Calculated properties

[DFT-r2SCAN] Zr5VRu4 (P4/mmm) (remark: not the ground state; doubtful): N(E) within ~0.2 eV of E_F = 0.618 states/eV per atom
[HISS] Hf5C4N (100) (C2/m, no. 12), 18.7 Å thick film: N(E) within ~0.2 eV of E_F = 0.182 states/eV per atom
[DFT-HSE06] HfNbCS (11-20) (P-6m2, no. 187), 8.3 Å thick film: N(E) within ~0.2 eV of E_F = 0.198 states/eV per atom
[DFT-PBEsol] Zr2ZnAl, slab cut parallel to the (010) plane, ca. 8 Å thick, in the ordered crystal's own setting: N(E) within ~0.2 eV of E_F = 1.273 states/eV per atom
[DFT-r2SCAN] Pu3Ga (Pm-3m), (311) surface, 6.7 Å film (remark: not the ground state): N(E) within ~0.2 eV of E_F = 1.485 states/eV per atom, near-E_F spin polarization = 57.51 %, largest local spin magnetic moment μ_spin = 5.576 Bohr magnetons
[WC] Ta4AlSi (I422, no. 97): N(E) within ~0.2 eV of E_F = 0.626 states/eV per atom
[vdW-DF3-opt1] Cu2SiTe3 (Imm2): N(E) within ~0.2 eV of E_F = 0.133 states/eV per atom
[N12] Sc3Pd2 (P4/mmm): N(E) within ~0.2 eV of E_F = 1.121 states/eV per atom